Computed values

monoclinic SrNi2P3 [P21/c] was studied in r2SCAN meta-GGA, where its ΔHf equals -0.7 eV/atom.
Within r2SCAN meta-GGA, orthorhombic La3In7 [Cmmm] is found to have a La 5d projected DOS at the Fermi level (states/eV per La atom) of 0.77, a La 4f projected DOS at the Fermi level (states/eV per La atom) of 0.11, an In 5s projected DOS at the Fermi level (states/eV per In atom) of 0.065 and an In 5p projected DOS at the Fermi level (states/eV per In atom) of 0.34.
Within r2SCAN+rVV10, triclinic C22H18N4O2 [P-1] is found to have a nearest-neighbour bond length d(H–O) of 1.00 angstrom, a nearest-neighbour bond length d(C–H) of 1.08 angstrom, a nearest-neighbour bond length d(C–N) of 1.31 angstrom and a nearest-neighbour bond length d(C–O) of 1.36 angstrom.
Within r2SCAN meta-GGA, cubic NbVWMo [F-43m] is found to have an average net Bader charge per Nb atom of 0.52 e, an average net Bader charge per V atom of 0.61 e, an average net Bader charge per W atom of -0.74 e and an average net Bader charge per Mo atom of -0.39 e.
monoclinic BiAs3S6 [P21/m] was studied in HSE06 hybrid DFT, where its calculated direct band gap equals 1.53 eV, its calculated band-gap energy (incl. SOC) equals 1.29 eV and its calculated direct gap Eg,dir with spin-orbit coupling included equals 1.43 eV.
trigonal Ni2H [P-3m1] was studied in r2SCAN meta-GGA, where its absorption cross section per particle volume (C_abs/V) for a small sphere immersed in water, 400 to 700 nm equals 21 μm²/μm³ and its absorption cross section per particle volume (C_abs/V) for a small sphere immersed in water, 700 to 1350 nm equals 4.7 μm²/μm³.
trigonal RbSc(SO4)2 [P-3m1] was studied in r2SCAN shifted to the HSE06 gap, where its E_onset (direct absorption, α = 1/μm) equals 6.40 eV, its calculated excess of the optical onset over the energy gap equals 0.22 eV, its E_onset (direct absorption, α = 10/μm) equals 6.63 eV, its direct-transition absorption coefficient α(589 nm) equals 0.00 per μm and its η_max of an ideal 0.5 μm thick solar cell (direct transitions only) equals 0.0 %.
Li4ZrS4 [C2/m] was studied in r2SCAN shifted to the HSE06 gap, where its refractive index in the long-wavelength limit equals 2.28, its high-frequency dielectric constant ε∞ equals 5.21, its n(589 nm) equals 2.54, its static electronic birefringence equals 0.120, its 589 nm birefringence equals 0.349 and its E_onset (direct absorption, α = 1/μm) equals 2.15 eV.